Calculated properties

* HF adsorbed on bare α-quartz SiO2(0001), closed by siloxane bridges, coverage 0.70 per nm², intact: r2SCAN+rVV10 energy cost of deforming the surface to its adsorbed geometry 0.02 eV, adsorbate preparation energy 0.01 eV, adsorbate-surface interaction energy relative to the deformed fragments -0.29 eV, change in nonlocal dispersion energy on adsorption -0.06 eV, change in zero-point energy upon adsorption 0.06 eV, top harmonic vibrational wavenumber of the adsorbate 3882 cm^-1
* Si(100)-(2×1) with one OH and one H on each dimer (OH all on the same side of the row) and adsorbed Mo(C6H6)2, coverage 0.85 per nm², intact: r2SCAN+rVV10 (remark: the gap nearly closes, so it's sensitive to the cell and method) energy cost of deforming the surface to its adsorbed geometry 0.07 eV, adsorbate preparation energy 0.03 eV, adsorbate-surface interaction energy relative to the deformed fragments -0.81 eV, change in nonlocal dispersion energy on adsorption -0.44 eV